{"compound": "H-covered Si(100)-(2×1) at 1 ML (one H per dimer atom)", "system": "reaction Si-H* + Sn(NMe2)4 → Si-Sn(NMe2)3* + HNMe2 (ligand exchange on a hydrogen-ended surface), slab model with a 1.18 nm² lateral cell", "method": "r2SCAN+rVV10", "interatomic distance of the newly created Sn-Si bond in the reaction product [Å]": 2.59}